DFT results

formula, space group, system, theory, calculated band gap [eV]
IrB2, P63/mmc, -, r2SCAN, 0.0
LiBaLaWO6, P21, -, HSE06, 4.8
β-SrGe(PO4)2, -, -, r2SCANh, 6.3
Bi2MgTe4, Fd-3m, -, r2SCAN+rVV10, 1.4
PbHfGe4O12, C2/m, -, HSE06, 2.9
gadolinium titanium niobium oxide GdTiNbO6, P21/c, -, HSE06, 4.9
antiperovskite Ni3InN, -, -, r2SCAN+rVV10, 0.0
Zr3Si2, P63mc, no spin, r2SCAN, 0.0
Ag2Hg2SiSe3S2, P1, -, G0W0 with spin-orbit coupling, 1.3
calcium yttrium osmium oxide Ca7Y5Os4O24, P1, -, r2SCAN, 0.0
nickel gallium arsenide Ni5GaAs, P4/mmm, -, r2SCAN, 0.0
LiSr15(O2)16, Cm, -, r2SCAN0, 3.0
Ta2Pt3Se4S4, Pbam, -, HSE06, 1.1
K9Sb3H5F, P4mm, -, HSE06, 1.9
BiCmV6O18, P1, -, r2SCAN, 2.7
CuSbF6, R-3, -, HSE06, 0.7